At the DFT (r2SCAN) level, Ar at the Σ13 (510)[001] symmetric tilt grain boundary in bcc Mo (areal solute density 1/0.76 nm⁻²) (remark: not checked against measurements) shows a surface segregation energy from a substitutional site in bulk Mo, solute left at its as-cleaved site (negative if bound) of -8.38 eV. At the DFT (r2SCAN) level, P segregated to the coincidence interface between Mo(110) and Ti(0001) (one solute atom per 1.05 nm², with Ti strained 1.4% and -0.6% to fit a 15:14 surface-cell match at 0.4° rotation) (remark: not checked against measurements; an idealized interface, with no sites tried inside the Ti; the partner has distorted; the host has moments that may be an artifact) shows an impurity segregation energy at the cleaved Ti surface with respect to a substitutional site in the Mo bulk (negative values favour segregation) of -2.24 eV.